Calculated properties

| formula | symmetry | method | remark | electron band mass [m_e] |
|---|---|---|---|---|
| orthorhombic MnHgBeTe3 | Imm2, orthorhombic | GAM | not the ground state | 0.06 |
| triclinic TiHf2Se3S3 | P1, triclinic | vdW-DF2 | doubtful | 0.85 |
| monoclinic BiCa2SbO6 | C2/m, monoclinic | r2SCAN meta-GGA | - | 0.56 |
| monoclinic In3Zn3AsP2Te3 | Cm, monoclinic | HISS | - | 0.10 |
| PoAlGaS4 | I-4 | r2SCAN meta-GGA | - | 0.46 |
| K3AuSeS | R3c | WC | - | 0.44 |
| rhombohedral Ga3BP4 | R3m, rhombohedral | BEEF-vdW | - | 0.23 |
| orthorhombic GaMgLiO3 | Imm2, orthorhombic | DFT-LDA | - | 0.34 |
| orthorhombic AlAgTeSe | I212121, orthorhombic | GGA-PBEsol | - | 0.11 |
| monoclinic ZnNaCsS2 | C2/c, monoclinic | GGA-PBEsol | - | 0.25 |
| orthorhombic Ca3SeC3 | Cmmm, orthorhombic | HSE06 hybrid DFT | - | 0.43 |
| CsZnTlCl4 | I4mm | r2SCAN meta-GGA | - | 0.83 |